Simulation summary

Calculations on BaCu2Ni2F12 (Pn-3) with r2SCAN+U yield a volumetric mass density of 4.33 g/cm3 and a formation energy with respect to competing phases of 55 meV atom⁻¹.

With r²SCAN, we obtain for ordered Na0.8Li0.2H (Immm, #71) a volumetric mass density of 1.36 g/cm3, a formation energy with respect to competing phases of 27 meV atom⁻¹ and a cohesive energy (E_coh) of 2.05 eV/atom.

Calculations on MoGe3P5 (P-1, #2) with r2SCAN+rVV10 yield a volumetric mass density of 4.68 g/cm3, a formation energy with respect to competing phases of 108 meV atom⁻¹, a cohesive energy (E_coh) of 4.11 eV/atom and an electronic density of states at the Fermi level N(EF) of 0.11 per eV per atom.

Calculations on strontium tantalum copper arsenide (SrTaCu2As3) (R3m, #160) with r²SCAN yield a heat of formation of -0.44 eV/atom.

With r2SCAN+U, we obtain for RbTlFeCrVO5(PO4) (C2/m, #12) a modulus of rigidity of 23 GPa and an elastic modulus of 58 GPa.

With G₀W₀@r2SCAN, before the exciton, we obtain for cesium titanium fluoride (CsTiF5) (Pnma, #62) a theoretical QP gap Eg (G₀W₀, no e–h interaction) of 8.75 eV.

Calculations on Sc7Zr2S11 (C2/m) with r2SCAN+rVV10 yield a volumetric change when discharged against lithium to a 0.05 V cut-off of 91 %.

With r²SCAN, we obtain for the (221) facet of intermetallic LaCoNi4 (Cmmm, #65) a workfunction of 3.66 eV.